Simulation summary

Within DFT-HSE06, a Si₂Ge≡Ge• centre near the SiO2/relaxed Si0.5Ge0.5(001) interface (0.5 Å into the Si0.5Ge0.5 from interface 2, total charge 0, reaction: Ge-H + H2O → Ge-OH + H2) (remark: one path at one site in one model; the products have a lower arrangement; not checked against measurements) is found to have an Ea,rev of 1.10 eV and an EFS − EIS of 1.14 eV.
Within HISS, a Si dangling bond with two Si and one O back-bonds near the SiO2/Si(001) interface (model 3) (0.7 Å into the Si from interface 2, total charge -1, reaction: Si-H + H in a bond of the channel → bare Si + H2) (remark: one path at one site in one model; the bonds that change differ from those named; the climb out of an intermediate well exceeds this barrier; more than one step, with one saddle converged; the products have a lower arrangement; the same calculation in HSE06 missed its lab check) is found to have an Ea,rev of 0.26 eV.